DFT results

| Formula | Symmetry | Theory | Result |
|---|---|---|---|
| Ta2NbRu3 | Pmma | r2SCAN | average volume of tantalum atoms by Bader partitioning 13.8 Å^3; average volume of niobium atoms by Bader partitioning 12.5 Å^3; average volume of ruthenium atoms by Bader partitioning 18.1 Å^3 |
| intermetallic HfMnNiAl5 | I4mm, no. 107 | r2SCAN | average volume of hafnium atoms by Bader partitioning 17.0 Å^3; average volume of manganese atoms by Bader partitioning 17.4 Å^3; average volume of nickel atoms by Bader partitioning 19.2 Å^3; average volume of aluminum atoms by Bader partitioning 13.0 Å^3 |
| rubidium mercury arsenide Rb4HgAs2 | R-3m, no. 166 | r2SCAN+rVV10 | average volume of rubidium atoms by Bader partitioning 33.9 Å^3; average volume of mercury atoms by Bader partitioning 41.7 Å^3; average volume of arsenic atoms by Bader partitioning 52.0 Å^3 |
| PdGa4 | P-421c | r2SCAN | average volume of palladium atoms by Bader partitioning 19.0 Å^3; average volume of gallium atoms by Bader partitioning 16.5 Å^3 |